At the r2SCAN ΔSCF on r2SCAN+rVV10 geometries level, a C atom (in C12H31AlN3; bonded to 3 H and C; 1.8 Å above the adsorbate-free surface's top heavy atom; one of 3 alike) of reacted Al(NEt2)3 (turned into C12H31AlN3 (with H from the slab, on O)) on silanol-terminated SiO2 (α-cristobalite, (101) face) with 4.9 single ≡Si–OH sites per nm² (θ = 0.61 nm⁻²) (remark: not checked against measurements; other products may be lower) shows a core-level C 1s binding-energy shift (relative to C bonded to 3 H and C in gaseous Al(NEt2)3) of 0.48 eV, an initial-state part of the C 1s shift (relative to C bonded to 3 H and C in gaseous Al(NEt2)3) of 0.99 eV and a final-state (screening) part of the C 1s shift (relative to C bonded to 3 H and C in gaseous Al(NEt2)3) of -0.51 eV.